Cs2HgBe2I6 (space group P-1) was studied in r²SCAN+rVV10, where its electron occupation of the 5p subshell per cesium atom equals 6.0, its VBM-referenced center of mass of the occupied Cs 5p partial DOS equals -7.69 eV, its electron occupation of the 5d subshell per mercury atom equals 10, its VBM-referenced center of mass of the occupied Hg 5d partial DOS equals -4.72 eV, its electron occupation of the 5p subshell per iodine atom equals 5.3 and its VBM-referenced center of mass of the occupied I 5p partial DOS equals -1.63 eV.